Calculated properties

HSEsol run on trigonal CuCs2Sb (P3121) finished: calculated direct gap E_g^dir = 1.77 eV, density ρ = 4.69 g/cm³, E_hull (compound itself excluded from the hull) = 42 meV per atom